Computed values

1. TaC [Fm-3m], He trapped at a vacancy of Ta, He next to 6 C: RPBE on rescaled r2SCAN geometries (remark: not checked against measurements) binding energy of interstitial He to the vacancy (positive if they attract, without zero-point energy) 4.90 eV, binding energy of interstitial He to the vacancy (positive if they attract, with zero-point energy from r2SCAN) 4.94 eV
2. CoSi2 [Fm-3m, cubic], He at a vacancy trap on the Co sublattice, helium with 8 Si and 5 Co in its coordination shell: PBEsol on rescaled r2SCAN geometries (remark: not checked against measurements; a site further from the vacancy may bind it more) binding energy of interstitial He to the vacancy (positive if they attract, without zero-point energy) -0.06 eV, binding energy of interstitial He to the vacancy (positive if they attract, with zero-point energy from r2SCAN) -0.06 eV
3. AlMo3 [Pm-3n, cubic], He at a vacancy trap on the Mo sublattice, helium with 10 Mo and 4 Al in its coordination shell: r2SCAN (remark: not checked against measurements) binding energy of interstitial He to the vacancy (positive if they attract, without zero-point energy) 3.59 eV, binding energy of interstitial He to the vacancy (positive if they attract, with zero-point energy) 3.60 eV